Sr4ZrN4 (P-1) / r2SCAN / net magnetic moment μ: 0.00 Bohr magnetons per atom
Y₂Te₅ (Cmcm, orthorhombic) / r2SCAN / net magnetic moment μ: 0.00 Bohr magnetons per atom
GdAg₃ (Pmmn, orthorhombic) / r2SCAN / net magnetic moment μ: 0.00 Bohr magnetons per atom
Cs₃OI (Pm3̄m, cubic) / r²SCAN+rVV10 / net magnetic moment μ: 0.00 Bohr magnetons per atom